First-principles data

With rev-vdW-DF2, we obtain for the band of the bend of SiH bonded to three Si (2 modes per cell) at the reacting site after the step SiH4(g) → SiH3* + H* (at two neighbouring top atoms (bare Si and bare Si)) on otherwise hydrogen-terminated Si(111) surface (lateral cell size 1.2 nm²) (remark: not checked against measurements; the product may have lower forms) an IR band intensity per simulation cell (electric field along the surface normal) of 0.1 km/mol. With PBEsol, we obtain for the band of the bend of OH bonded to Si (mixed with the Si-O stretch of OH bonded to Si; motion of the slab's own bonds; the higher in wavenumber of 2 such; 4 modes per cell) at the reacting site before the step O-H* + SiPh(OMe)3 → O-SiPh(OMe)2* + MeOH on α-cristobalite SiO2(101) with 4.9 single silanols per nm² (1.6 nm² cell) (remark: not checked against measurements) an IR band intensity per simulation cell (electric field along the surface normal) of 82 km/mol. With rev-vdW-DF2, we obtain for the band of the N-H stretch of NH bonded to two Si (3 modes per cell) on amorphous Si3N4 with 4.3 F and 4.3 NH per nm² (1.2 nm² cell) (remark: not checked against measurements; one small patch, and a learned potential made the glass) an IR band intensity per simulation cell (electric field along the surface normal) of 45 km/mol. With r2SCAN+rVV10, we obtain for the band of the C-H stretch of CH3 bonded to N (the highest in wavenumber of 3 such; 3 modes per cell) at the reacting site after the step N-H* + Hf(NMe2)4 → N-Hf(NMe2)3* + HNMe2 on AlN(10-10) slab with a single H adsorbed on every top-layer N and a single NH2 on every top-layer Al (lateral cell size 0.9 nm²) (remark: not checked against measurements; noisy force constants; the product may have lower forms) an IR band intensity per simulation cell (electric field along the surface normal) of 3.4 km/mol. Calculations on the band of the bend of OH bonded to two Al and Hf (the 3rd highest in wavenumber of 3 such; one mode per cell) at the reacting site after the step O-H* + O-HfCl3* → (O)2HfCl2* + HCl (earlier: HfCl4 binds at O-H and loses Cl as HCl) on hydroxylated α-Al2O3(0001) surface with 15.3 bridging OH groups per nm² (lateral cell size 1.4 nm²) with r2SCAN+rVV10 (remark: not checked against measurements; the product may have lower forms) yield an IR band intensity per simulation cell (electric field along the surface normal) of 4.3 km/mol. Calculations on the band of the C-H stretch of CH3 bonded to N (the 4th highest in wavenumber of 5 such; 2 modes per cell) at the reacting site after the step Hf(NMe2)4 → Hf(NMe2)3* + NMe2* on adsorbate-free Ru(0001) (lateral cell size 1.0 nm²) with PBEsol (remark: not checked against measurements; the product may have lower forms) yield an IR band intensity per simulation cell (electric field along the surface normal) of 2.6 km/mol. Calculations on the band of the O-H stretch of OH bonded to Ga (one mode per cell) at the reacting site after the step H2O(g) → OH* + H* (at two bonded surface atoms (bare Ga and bare N)) on clean GaN(10-10) (lateral cell size 1.3 nm²) with r2SCAN+rVV10 (remark: not checked against measurements; the product may have lower forms) yield an IR band intensity per simulation cell (electric field along the surface normal) of 1.0 km/mol. With rev-vdW-DF2, we obtain for the band of the O-H stretch of hydrogen-bonded OH bonded to two Hf (2 modes per cell) at the reacting site before the step OH* + EtSH → SEt* + H2O on hydroxylated (-111) surface of monoclinic HfO2 with 2.3 terminal OH/nm² and 2.3 bridging OH/nm² (lateral cell size 1.3 nm²) (remark: not checked against measurements) an IR band intensity per simulation cell (electric field along the surface normal) of 74 km/mol. Calculations on the band of the Ge-H stretch of GeH bonded to three Ge (5 modes per cell) at the reacting site before the step Ge-H* + Hf(NEtMe)4 → Ge-Hf(NEtMe)3* + HNEtMe on H-terminated Ge(100)-(2×1) (one H per dimer atom) (lateral cell size 1.3 nm²) with PBEsol (remark: not checked against measurements) yield an IR band intensity per simulation cell (electric field along the surface normal) of 110 km/mol.